Calculated properties

formula	case	theory	remark	d(P–O) between the attacked and leaving atoms [Å]	distance of the molecule's bromine atom from the attacked phosphorus atom [Å]	separation between the incoming molecule's Br and the transferred H [Å]	O(leaving)–H(transferred) distance [Å]
phosphosilicate glass with one P to eight Si (modelled as Si32P4O74)	reaction P-O + HBr → P-Br + H-O of one molecule with one P-O bond, at one 1.55 Å bond picked as typical, with the attacked P bonded to 4 O, and the leaving O to 1 P and 1 Si at an angle of 152° to the bond, at the transition state	r²SCAN+rVV10	the glass is a bond-switching model	2.15	2.41	2.66	1.04